{"compound": "Si", "system": "complex formed by a substitutional B impurity and a substitutional Sb impurity (B_Si–Sb_Si), charge 0, C3v symmetry", "method": "r²SCAN", "B–Si separation averaged over 3 neighbours of the defect's boron atom (64-site supercell, single-k-point sampling) [angstrom]": 2.078, "total spin moment m_spin [Bohr magnetons]": 0}
{"compound": "4H-SiC", "space_group": "P63mc", "system": "B on C's site next to Cl on C's site, 4H polytype, charge 0, C1 symmetry", "method": "RPBE at r2SCAN's lattice", "mean B–Si distance (defect B to 3 Si neighbours) [angstrom]": 1.890}